Simulation summary

Calculations on vacancy-ordered double perovskite K2TiCl6 in Fm-3m with r²SCAN+rVV10 yield a density of 2.48 g/cm³, an energy above competing phases of -80 meV/atom and a cohesive energy of 3.78 eV/atom. Experimentally, it has a density of 2.4 g/cm³ (298 K).
With r2SCAN, we obtain for CaCu₂Ni₄ in P4₂/mnm a density of 7.10 g/cm³, a cohesive energy of 4.05 eV/atom and a states at Fermi level of 0.959 per eV per atom.
With r²SCAN+rVV10, we obtain for LaNaRuSi in P4/nmm a density of 4.77 g/cm³, an energy above competing phases of 34 meV/atom, a cohesive energy of 4.81 eV/atom and a states at Fermi level of 0.63 per eV per atom.
Calculations on Al₈HNi₁₂Si₄ in P1 (nonmagnetic calculation) with r2SCAN yield a density of 6.22 g/cm³, a cohesive energy of 4.75 eV/atom and a states at Fermi level of 0.278 per eV per atom.